sigma-nickel pyrophosphate (space group P2₁/c), temperature: 500 by r2SCAN+U => share of the heat-carrying phonons' scattering that is by four-phonon collisions at 500 K by the Boltzmann equation in r2SCAN+U 25.0 %, free path beyond which half of the heat is carried at 500 K by the Boltzmann equation in r2SCAN+U 12.2 nm